At the LAK on r2SCAN geometries level, a Zn atom (bonded to 4 O; 2.33 Å from the defect) at interstitial H (charge -1; as a hydroxyl; nearest metals Ga at 2.2 Å, Zn at 2.3 Å, Ga at 2.7 Å, Ga at 2.7 Å and In at 3.0 Å) in InGaZnO4 in the amorphous state (remark: such values missed their lab check; a learned potential made the glass; metals trap two of the electrons, and in HSE06 such forms are almost never as stable as charge +1) shows a ⁶⁷Zn C_Q of 21.0 MHz.